Computed values

At the DFT (PBEsol) level, MoCo2Al3 (space group P4/mmm) shows a bulk modulus of 183 GPa.